{"compound": "Si3GeS4Se4", "space_group": "P1", "method": "SCAN", "remark": "doubtful: it includes the strain energy of another functional's geometry", "formation energy referenced to the P21/c phases of SiSSe and GeSSe [meV atom⁻¹]": 0.246}